DFT results

SrBaH4 (P4/mmm), (101) surface, 14.1 Å film
functional: HSEsol
VBM depth below vacuum: 4.60 eV

MgZnO2 (P3m1), (11-20) surface, 9.8 Å film
functional: HSE06@PBE
VBM depth below vacuum: 7.21 eV

MgZnPI (P3m1, trigonal), (112̄0) facet, 8.5 Å thick film
functional: HSE06
VBM depth below vacuum: 6.06 eV

orthorhombic MgGeN2 (Pna21), (010) surface, 6.6 Å film
functional: PBE+D3
VBM depth below vacuum: 5.24 eV

Hf2Zr2Se3S5, sheet
functional: TPSS
VBM depth below vacuum: 6.08 eV

berndtite (SnS₂) (P3̄m1, trigonal), ultrathin sheet, N = 2 layers
functional: B3LYP
VBM depth below vacuum: 7.46 eV
experiment: SnS2 (P-3m1): ionisation energy 6.44 eV (single crystal, 300 K, slight surface contamination, possible band bending, XPS)

KNaTe (Pnma, orthorhombic), (001) facet, 4.6 Å thick film
functional: r2SCAN
VBM depth below vacuum: 3.26 eV

In2Si2O7 (C2/m), (110) surface, 15.7 Å film
functional: HSE06@PBE
VBM depth below vacuum: 8.64 eV

InAlP2 (Pmn21), (100) surface, 8.0 Å film
functional: PBEsol
VBM depth below vacuum: 5.67 eV

AlN (Fm-3m), (110) surface, 8.6 Å film
functional: PBEsol
VBM depth below vacuum: 4.58 eV
experiment: AlN (P63mc): ionisation energy 9.5 eV (air-exposed epitaxial film, unchanged after sputter and anneal, synchrotron ARUPS)

Sr₂HfZrO₆ (I4/m, tetragonal), (100) facet, 8.6 Å thick film
functional: HSE06@PBE
VBM depth below vacuum: 7.12 eV

Ge4NF4Cl (Cm), sheet, 1 layer
functional: rVV10
remark: doubtful
VBM depth below vacuum: 5.32 eV

RbBr (Pm3̄m, cubic), (110) facet, 11.2 Å thick film
functional: LDA
VBM depth below vacuum: 5.44 eV

TiO2 (Pnma), (010) surface, 9.4 Å film
functional: RPBE
VBM depth below vacuum: 7.21 eV
experiment: TiO2 (anatase, I41/amd): ionisation energy 7.3 eV (valence band maximum relative to vacuum)

LiNH₂O₃ (P2₁/c, monoclinic), ultrathin sheet, 1L
functional: r2SCAN
VBM depth below vacuum: 6.54 eV

chalcopyrite CdSnAs₂, (110) facet, 8.6 Å thick film
functional: PBEsol+D3(BJ)
VBM depth below vacuum: 4.97 eV

SnGe (Pmma), (100) surface, 4.3 Å film, hydrogen-capped
functional: PBEsol
VBM depth below vacuum: 4.86 eV

In₂GaP₃ (Imm2, orthorhombic), (010) facet, 6.1 Å thick film
functional: r2SCAN
VBM depth below vacuum: 5.23 eV

BiSeCl (Pnma, orthorhombic), (010) facet, 4.2 Å thick film
functional: PBE
VBM depth below vacuum: 5.84 eV

Cs2PtBr6, (110) film, about 8 Å thick, with H for the outermost Br
functional: HSE06
VBM depth below vacuum: 6.31 eV

ordered Ga₀.₅Al₀.₅As (P3m1, trigonal), (112̄0) facet, 16.0 Å thick film
functional: r2SCAN
VBM depth below vacuum: 5.36 eV

Al2PAs (P3m1), (11-20) surface, 3.9 Å film
functional: PBE
VBM depth below vacuum: 5.89 eV

ordered Ge₀.₅Si₀.₅O₂ (P2₁/c, monoclinic), (001) facet, 7.0 Å thick film
functional: PBEsol+D3
VBM depth below vacuum: 7.07 eV

Mg3Zn2O5 (C2/m), (100) surface, 8.7 Å film
functional: PBEsol
VBM depth below vacuum: 4.18 eV